First-principles data

DFT (PBEsol) predicts that 2H-WSe$_{2}$ (ε$_{biax}$ = -1% in the (0001) plane) has a m$_{e}$* of 0.41 m_e.

r2SCAN meta-GGA gives CsNa3S2 (C2/m) a m$_{e}$* of 0.36 m_e.

GLLB-SC gives ordered Cd$_{0.25}$Zn$_{0.75}$S$_{0.5}$Se$_{0.5}$ (P3m1, trigonal) (ε$_{biax}$ = -1.2% in the (0001) plane) a m$_{e}$* of 0.14 m_e.

DFT (PBEsol) predicts that ordered Sc$_{0.5}$Al$_{0.5}$N (P4/mmm, tetragonal) has a m$_{e}$* of 0.21 m_e.